Calculated properties

Calculations on AcNiSn2 [Cmcm] with r2SCAN yield a 450 nm reflectance of 46 %, a 550 nm reflectance of 46 %, a 633 nm reflectance of 49 % and a 650 nm reflectance of 48 %.

With r2SCAN, we obtain for Sr2PdPt3Ge4 [P-4m2] a 450 nm reflectance of 46 %, a 550 nm reflectance of 62 %, a 633 nm reflectance of 69 % and a 650 nm reflectance of 70 %.

Calculations on Zr6NbAu5 [Cmmm] with r2SCAN yield a 450 nm reflectance of 46 %, a 550 nm reflectance of 52 %, a 633 nm reflectance of 58 % and a 650 nm reflectance of 59 %.

With r2SCAN, we obtain for Ni9Si4B2 [I-42m] a 450 nm reflectance of 47 %, a 550 nm reflectance of 49 %, a 633 nm reflectance of 51 % and a 650 nm reflectance of 51 %.

Calculations on CaPd4CuSn2 [R-3m] with r2SCAN yield a 450 nm reflectance of 42 %, a 550 nm reflectance of 52 %, a 633 nm reflectance of 57 % and a 650 nm reflectance of 58 %.

Calculations on La3IrAl3Sn2 [P-62m] with r2SCAN yield a 450 nm reflectance of 49 %, a 550 nm reflectance of 51 %, a 633 nm reflectance of 49 % and a 650 nm reflectance of 49 %.

Calculations on SrLaAgGe [F-43m] with r2SCAN yield a 450 nm reflectance of 63 %, a 550 nm reflectance of 57 %, a 633 nm reflectance of 49 % and a 650 nm reflectance of 47 %.

With r2SCAN, we obtain for CaAgGa3 [Cmcm] a 450 nm reflectance of 54 %, a 550 nm reflectance of 59 %, a 633 nm reflectance of 57 % and a 650 nm reflectance of 57 %.

With r2SCAN, we obtain for Mg3Pd2Au [P4/mmm] a 450 nm reflectance of 66 %, a 550 nm reflectance of 66 %, a 633 nm reflectance of 75 % and a 650 nm reflectance of 78 %.

Calculations on BaCu6Al12 [R-3m] with r2SCAN yield a 450 nm reflectance of 69 %, a 550 nm reflectance of 68 %, a 633 nm reflectance of 68 % and a 650 nm reflectance of 68 %.

With r2SCAN, we obtain for YCrIn5 [P4/mmm] a 450 nm reflectance of 63 %, a 550 nm reflectance of 62 %, a 633 nm reflectance of 63 % and a 650 nm reflectance of 63 %.

With r2SCAN, we obtain for Mg12In3Ga [P4/mmm] a 450 nm reflectance of 82 %, a 550 nm reflectance of 80 %, a 633 nm reflectance of 84 % and a 650 nm reflectance of 84 %.